DFT results

At the r2SCAN+rVV10 level, the etch step *InF + F2(g) → *InF-F + F (on 1 P), where F is shared with In (F2 splitting its F-F bond; once the site has reacted with 1 F2) on InP (110) surface, no adsorbates (surface unit cell of 1.47 nm²) shows an In-F distance of the newly formed bond in the product of 2.28 Å.